Simulation summary

[r²SCAN+U] rhombohedral Mg2Ni3O8 [R-3m], (0001) slab, treated as non-magnetic: specific surface energy = 1.16 J/m2